First-principles data

Within DFT-PBE, ZrHfCN [P3m1] (SL with (m, n) = (3, 3)) is found to have an average DOS within approximately ±0.4 eV of the Fermi level of 0.243 states/eV per atom.
Within WC, HgTlPt2Mg2Si2 [P3m1] (SL with (m, n) = (1, 1)) is found to have an average DOS within approximately ±0.4 eV of the Fermi level of 0.331 states/eV per atom.
NbTaAsP [Pm] (SL with (m, n) = (2, 2)) was studied in WC, where its average DOS within approximately ±0.4 eV of the Fermi level equals 0.245 states/eV per atom.
MoWN2 [P3m1] (2 + 2 superlattice) was studied in DFT-PBE, where its average DOS within approximately ±0.4 eV of the Fermi level equals 0.385 states/eV per atom and its frequency of the highest optical mode at Γ in the computed cell equals 599.6 1/cm.
rock-salt HfN [Fm-3m] was studied in DFT-PBEsol, where its average DOS within approximately ±0.4 eV of the Fermi level equals 0.287 states/eV per atom.
Within DFT-PBE, BiCuNiMn2Sb [P-4m2] (SL with (m, n) = (2, 2)) is found to have an average DOS within approximately ±0.4 eV of the Fermi level of 0.325 states/eV per atom, a spin polarization near EF of 5.49 % and a largest atomic spin magnetic moment of 3.990 μ_B.
CrVS4 [I-4] (SL with (m, n) = (1, 1)) was studied in DFT-PBE (remark: doubtful: the average over energy may be far from the value at the Fermi level itself, and can even change the other way), where its average DOS within approximately ±0.4 eV of the Fermi level equals 0.400 states/eV per atom and its spin polarization near EF equals 92.13 %.
Al2AsP [Pmmn] (2 + 2 superlattice) was studied in DFT-PBEsol, where its average DOS within approximately ±0.4 eV of the Fermi level equals 0.319 states/eV per atom.
Within DFT (LDA), Zn2AuNi [P4/mmm] is found to have an average DOS within approximately ±0.4 eV of the Fermi level of 0.382 states/eV per atom.
Within BLYP, HgAs2 [I4122] is found to have an average DOS within approximately ±0.4 eV of the Fermi level of 0.198 states/eV per atom.
Within DFT-r2SCAN, PbSnCSi [Pm] (SL with (m, n) = (2, 2)) is found to have an average DOS within approximately ±0.4 eV of the Fermi level of 0.163 states/eV per atom.
Within DFT (LDA), AlNiCuTi [P4mm] is found to have an average DOS within approximately ±0.4 eV of the Fermi level of 0.868 states/eV per atom and a largest atomic spin magnetic moment of 0.000 μ_B.
Within DFT-PBEsol, RhLaAs [I41md] is found to have an average DOS within approximately ±0.4 eV of the Fermi level of 0.583 states/eV per atom.
Within DFT-PBEsol, Nb5TaC6 [P-62m] is found to have an average DOS within approximately ±0.4 eV of the Fermi level of 0.454 states/eV per atom.
Within RPBE, VTi2ZrSi2Ge2 [Pmmm] (SL with (m, n) = (2, 2)) is found to have an average DOS within approximately ±0.4 eV of the Fermi level of 0.673 states/eV per atom.
Within r2SCAN+rVV10, NbTaCN [P3] (SL with (m, n) = (2, 2)) is found to have an average DOS within approximately ±0.4 eV of the Fermi level of 0.286 states/eV per atom.
Within DFT-PBE, ZnAuY [I4mm] (remark: doubtful) is found to have an average DOS within approximately ±0.4 eV of the Fermi level of 0.470 states/eV per atom.
Within r2SCAN+rVV10, Ge2NbSiC2Sn2 [P3m1] (1 + 1 superlattice) is found to have an average DOS within approximately ±0.4 eV of the Fermi level of 0.437 states/eV per atom.
Within optB88-vdW, Ta2Zr2Si3Ge [Pm] is found to have an average DOS within approximately ±0.4 eV of the Fermi level of 0.477 states/eV per atom.
Within r2SCAN+rVV10, Ni2RuPdGe2Si2 [Pm] (SL with (m, n) = (1, 1)) is found to have an average DOS within approximately ±0.4 eV of the Fermi level of 0.255 states/eV per atom.
Within DFT-r2SCAN, InAgCu2 [P4/mmm] is found to have an average DOS within approximately ±0.4 eV of the Fermi level of 0.253 states/eV per atom.
Within WC, Cu4NbTaTi2 [P4/mmm] (remark: doubtful) is found to have an average DOS within approximately ±0.4 eV of the Fermi level of 1.023 states/eV per atom.
Mg2SeSO2 [R3m] (1 + 1 superlattice) was studied in DFT-r2SCAN, where its average DOS within approximately ±0.4 eV of the Fermi level equals 0.197 states/eV per atom.
PbSnPd4Ge2 [Pm] (SL with (m, n) = (1, 1)) was studied in DFT-PBE, where its average DOS within approximately ±0.4 eV of the Fermi level equals 0.300 states/eV per atom.
In2NAs [P3m1] was studied in DFT-PBEsol, where its average DOS within approximately ±0.4 eV of the Fermi level equals 0.186 states/eV per atom.
Within DFT-PBE, CoFeB2 [Pmn21] is found to have an average DOS within approximately ±0.4 eV of the Fermi level of 0.674 states/eV per atom, a spin polarization near EF of -48.19 % and a largest atomic spin magnetic moment of 1.253 μ_B.
Within DFT-PBE, NiPdSeTe [P3m1] is found to have an average DOS within approximately ±0.4 eV of the Fermi level of 0.620 states/eV per atom.
1T-TiSeS (SL with (m, n) = (1, 1)) was studied in rev-vdW-DF2 (remark: doubtful), where its average DOS within approximately ±0.4 eV of the Fermi level equals 0.265 states/eV per atom.
Within DFT-r2SCAN, Ni3Co3MoW [P-6m2] (SL with (m, n) = (1, 1)) is found to have an average DOS within approximately ±0.4 eV of the Fermi level of 0.896 states/eV per atom.
Within DFT-PBEsol, WTaN [R-3m] (SL with (m, n) = (2, 2)) is found to have an average DOS within approximately ±0.4 eV of the Fermi level of 0.482 states/eV per atom.
SnAgPdNi [P4/mmm] (SL with (m, n) = (2, 2)) was studied in DFT-PBEsol, where its average DOS within approximately ±0.4 eV of the Fermi level equals 0.486 states/eV per atom.
Within r2SCAN+rVV10, TaMoS4 [P-6m2] is found to have an average DOS within approximately ±0.4 eV of the Fermi level of 0.314 states/eV per atom.